First-principles data

We ran r2SCAN molecular dynamics on the recoil ejection of AlF2 from the surface of amorphous Al2O3 bearing OH, reconstructed and then loaded with 1.8 HF per square nanometre (one trajectory at 0 K in a 1.11 nm² cell, AlF2 recoiling as a unit along the outward normal with 18.77 eV, with 2 Al-O bonds to the surface and Al 1.68 Å under the highest atom, departing fragment: kicked atoms with clinging ligands, less any broken away) (remark: may be off, as the trajectory didn't conserve energy well; a learned potential made the glass) and found that its rise of the departing fragment (at 7.25 fs) is 0.53 Å, its rise of the departing fragment (at 14.61 fs) is 1.05 Å, its rise of the departing fragment (at 22.21 fs) is 1.54 Å, its rise of the departing fragment (at 30.25 fs) is 2.01 Å, its rise of the departing fragment (at 40.46 fs) is 2.56 Å and its rise of the departing fragment (at 50.96 fs) is 3.05 Å.

We ran DFT (PBEsol) on the band of the antisymmetric Ge-H stretch of GeH3 bonded to Sn (2 modes per cell) at the reacting site after the step Ge2H6(g) → GeH3* + GeH3* (at the two atoms of one dimer (bare Si and bare Sn)) on Si(001)-(2×1) surface terminated with hydrogen except at the reaction site (2.4 nm² surface cell) (remark: the product may have lower forms) and found that its harmonic wavenumber (intensity-weighted mean) is 2093 cm-1.

We ran RPBE on scandium trialuminide [#221] (L12 structure, hydrostatic tension of 2 GPa held constant, [111] uniaxial tension, other stresses relaxed, stress and strain zeroed at the hydrostatic state) (remark: not checked against measurements) and found that its ideal tensile strength (first peak of the true stress) is 11.5 GPa and its engineering tensile strain at the peak stress is 20 %.

When the etch step (*O)2GeF2 + HF(g) + H2O(g) → (*O)GeF3 + *OH + H2O(g) (HF breaking the Ge-O back bond, with H2O as the proton's relay; once the site has reacted with 1 HF; Ge in place of the reacting Si atom) on α-cristobalite SiO2(101) surface with 4.9 single silanols/nm² (cell area 1.63 nm²) is calculated with RPBE//r2SCAN+rVV10 (remark: not checked against measurements; other bonds change too), the reaction energy (from the separated reactants to the separated products, at the best site found) is 0.08 eV.